With rev-vdW-DF2, we obtain for hexagonal BN (ε_[11-20] = +2%, uniaxial) a wavenumber of the lowest-lying optical phonon at the Brillouin zone centre (negative if imaginary) of 35.36 cm⁻¹. Calculations on orthorhombic GaAlPSb in I2_12_12_1, no. 24 with WC yield an orientationally averaged effective hole mass (harmonic average) of 0.135 m₀. Calculations on SnGeO4 in I41md with DFT (PBE) yield a formation energy per atom of -1.59 eV/atom. Calculations on orthorhombic PbSnS2 in Pmm2, no. 25 with r2SCAN meta-GGA (remark: without LO-TO splitting) yield an ω_max(Γ) of 159 cm⁻¹. With rigid-ion Morse (force field), we obtain for monoclinic SnGe2SiO8 in P2/m, no. 10 ((001) in-plane biaxial strain of -0.5%) a cell volume per atom of 9.7 A^3/atom. With LDA (VWN), we obtain for orthorhombic Zr3GeO8 in Cmmm, no. 65 an orientationally averaged effective hole mass (harmonic average) of 2.081 m₀. Calculations on cubic Co3PbC in Pm-3m, no. 221 with r2SCAN meta-GGA (remark: doubtful) yield a shear modulus (VRH average) of 79.53 GPa, an aggregate Young's modulus Y (VRH) of 207.0 GPa, a c11 of 317.2 GPa, a c12 of 101.8 GPa, a c44 of 64.81 GPa and a Poisson's ratio from the Hill-averaged bulk and shear moduli of 0.301. Calculations on a 2D slab of HgGaSSe (under an in-plane biaxial strain of +1%) with DFT (PBE) (remark: doubtful) yield a WF of 6.08 eV. Calculations on CuAu-I ordered InGaAs2 in P-4m2 with LAK yield a calculated smallest valence-to-conduction band gap at the same k-point of 0.408 eV. In the lab, Ga0.5In0.5As (alloy, F-43m) shows a band gap of 0.81 eV. With DFT (PBE), we obtain for Ga3Sn in Cm (remark: doubtful: it includes the strain energy of another functional's geometry) a formation energy per atom of 0.06 eV/atom. Calculations on CdCuH2F2 in Cmmm with DFT (PBEsol) yield a DOS near EF (about ±0.2 eV) of 0.242 states/eV per atom. Calculations on orthorhombic B5N2P3 in Imm2, no. 44 ((010) in-plane biaxial strain of +3%) with r2SCAN meta-GGA yield a calculated smallest valence-to-conduction band gap at the same k-point of 1.002 eV. Calculations on tetragonal Cd2HgSSe2 in I-4m2, no. 119 with revPBE+D3(BJ) yield a compression modulus of 54 GPa. With AM05, we obtain for hexagonal Hf4AlGeC2 in P-6m2, no. 187 a DOS near EF (about ±0.2 eV) of 0.359 states/eV per atom. Calculations on rhombohedral InGaS2 in R3m, no. 160 ((0001) in-plane biaxial strain of -1%) with DFT-LDA yield a me* of 0.15 m₀. With rev-vdW-DF2, we obtain for trigonal Bi3Sb3Se4S2 in P3m1, no. 156 (under 1.5 GPa pressure) a cell volume per atom of 27.0 A^3/atom. With HSE06@PBE, we obtain for monoclinic Mo4Se5Te3 in Pm, no. 6 a calculated VBM–CBM gap of 1.15 eV. Calculations on orthorhombic Mg2CdZnO4 in Imm2, no. 44 with DFT (PBE) yield a theoretical density of 5.503 g/cm³, an avg. NN distance rNN of 2.116 Å, an a of 4.446 Å, a b lattice parameter of 4.471 Å and a unit-cell parameter c of 17.63 Å. With DFT (PBEsol), we obtain for Pb3CdTe4 in R-3m a c33 of 65.40 GPa, a c44 of 24.45 GPa, a Poisson's ratio from the Hill-averaged bulk and shear moduli of 0.322, a longitudinal acoustic velocity (polycrystalline average) of 3.001 km/s, a vt (polycrystal) of 1.538 km/s and an elastic Debye temperature θD of 162.1 K. Calculations on KNaSe in P4/nmm with PET-MAD-S 1.6+D3(BJ) (machine-learned potential) yield a formation energy per atom of -1.29 eV/atom. Calculations on LaFe3O6 in P3m1 with MACE-MPA-0 (machine-learned potential) (remark: not the ground state; doubtful: it relaxed to a cell whose proportions differ from the given one's by over 8%) yield a cell volume per atom of 13.0 A^3/atom. With PW91, we obtain for tetragonal Ba2ZrSnO6 in P4/mmm, no. 123 a formation energy per atom of -2.94 eV/atom. Calculations on monoclinic RuCoSi2 in P2_1, no. 4 ((001) in-plane biaxial strain of -1%) with DFT (PBEsol) yield an a of 4.515 Å, a b lattice parameter of 4.515 Å, a unit-cell parameter c of 4.612 Å, a theoretical density of 7.638 g/cm³, an avg. NN distance rNN of 2.320 Å and a shortest Co–neighbor distance in the first coordination shell of 2.308 Å. Calculations on cubic LuPtCu4 in F-43m, no. 216 with DFT-LDA yield a cell volume per atom of 13.2 A^3/atom. Calculations on monoclinic Al2PAs in Cm, no. 8 with GFN1-xTB (tight binding) yield a compression modulus of 69 GPa. Calculations on monoclinic SnGeSi2O8 in C2, no. 5 with DFT (PBE) yield a shortest Si–neighbor distance in the first coordination shell of 1.636 Å and a longest Si–X distance (X = first-shell neighbor) of 1.642 Å. With DFT (PBE), we obtain for rhombohedral Li3Fe3NbO8 in R-3m, no. 166 (ε_[0001] = +0.75%, uniaxial) a cell volume per atom of 10.5 A^3/atom. Calculations on rhombohedral AsMn2SbO6 in R3m, no. 160 ((0001)-plane biaxial strain: +3%, cell clamped out of plane) with PET-OMat-S (machine-learned potential) yield a total energy per atom referenced to zero strain of 15.84 meV per atom and a mean in-plane stress σ∥ (positive = tensile) of 5.726 GPa. Calculations on hexagonal Li8NiO5F in P6_3, no. 173 with r2SCAN meta-GGA yield a max. atomic spin moment ms of 1.900 μ_B. Calculations on hexagonal PdPt2 in P6_3/mmc, no. 194 (same cell size and shape as PdNi2) with DFT (PBEsol) yield a DOS near EF (about ±0.2 eV) of 1.376 states/eV per atom. Calculations on hexagonal WMoTe4 in P-6m2, no. 187 with SCAN (remark: doubtful: it includes the strain energy of another functional's geometry) yield a formation energy per atom of -0.11 eV/atom. With rev-vdW-DF2, we obtain for Sn2SSe in Pmn21 a me* of 0.17 m₀.